Computed values

We ran HSE06 on KRb2Tl3I6 (C2/m) and found that its average volume per atom is 47.4 Å3/atom. When Sn substituting for Ge (4-fold site) in Y2Ru3Ge5 (C2/c) (1 in 20) is calculated with HSE06, the calculated E_LUMO − E_HOMO is 0.091 eV. When the (110) face of YLuS₃ (Cmcm) (3.6 Å thick film) is calculated with HSE06, the electron affinity χ is 4.14 eV. We ran WC on the (0001) face of TaAlSi (P3₂12) (11.2 Å thick film) and found that its near-Fermi-level density of states (DOS, window half-width ≈ 0.2 eV) is 0.503 states/eV per atom. When the (11-20) surface of TaMo6 (R-3) (5.9 Å film) is calculated with PBEsol+DMFT, the calculated band-gap energy is 0.00 eV. When the (001) face of NiV₂S₄ (C2/m) (5.2 Å thick film) is calculated with vdW-DF2, the E_vac − E_F is 5.56 eV. When RbTl2F7 (Cmmm) is calculated with N12, the direction-averaged optical dielectric constant is 2.700 and the mean long-wavelength refractive index is 1.643. We ran r2SCAN on the neutral point defect V_Ta in TaRu₃ (C2/m) (32 atoms per supercell) and found that its near-Fermi-level density of states (DOS, window half-width ≈ 0.4 eV) is 1.085 states/eV per atom. When SrGa₂Al (Pnma) is calculated with r2SCAN, the a-axis lattice constant is 7.587 Å, the cell length b is 4.184 Å, the cell parameter along the c axis is 11.50 Å, the ρ_calc is 4.622 g/cm³, the mean NN distance is 2.742 Å and the separation of the closest pair of atoms is 2.549 Å. We ran PBEsol on the (001) face of Mg₅Pt₂ (C2/c) (7.5 Å thick film) and found that its near-Fermi-level density of states (DOS, window half-width ≈ 0.2 eV) is 0.437 states/eV per atom. We ran SOGGA on the (110) face of MgZn₂O₃ (C222₁) (8.6 Å thick film) and found that its electron affinity χ is 4.67 eV. We ran vdW-DF3-opt1 on a (010) slab of ordered Mg₀.₅Hg₀.₅S (thickness t ≈ 9 Å (ordered-cell indices), Cd substitution at the outermost Hg sites) and found that its electron affinity χ is 4.72 eV. When the point defect Rh_Si in zinc orthosilicate (Zn₂SiO₄) (I4̄2d) (substitution level 1/6) is calculated with LC-ωPBE, the calculated maximum gap around the Fermi energy is 8.084 eV, the calculated E_LUMO − E_HOMO is 8.084 eV, the net spin magnetic moment per cell is 1 μB and the maximum atom-resolved spin moment is 0.567 μB. In the lab, undoped Zn2SiO4 (willemite, R-3) shows a band gap of 5.4 eV. When the neutral point defect Ga_Y in SrYZn₂Ga₂ (P3̄m1) (supercell size: 24 atoms, reference: pure elements) is calculated with MACE-MPA-0 (machine-learned potential), the defect formation enthalpy ΔH_f is 2.22 eV. When the (010) face of KBr₂ (C2/m) (7.4 Å thick film) is calculated with HSE06, the electron affinity χ is 3.42 eV. We ran r2SCAN-L on Se substituting for P (next to 6 Ti) in HfTi3As2P2 (P3m1) (1 in 8) (remark: doubtful: it includes the strain energy of another functional's geometry) and found that its substitutional energy is 0.48 eV.